Computed values

triclinic C16H12N8O2 (P-1)
functional: r²SCAN+D3(BJ)
formation energy: -0.04 eV per atom

orthorhombic RbGeCl3 (Pmn21)
functional: MS2
remark: doubtful: it includes the strain energy of another functional's geometry
formation energy: -1.34 eV per atom

orthorhombic In3BiO7 (Cmcm)
functional: r2SCAN
formation energy: -1.48 eV per atom

Li2CdSnS4 (I-42m)
functional: SevenNet-0 (machine-learned potential)
formation energy: -0.87 eV per atom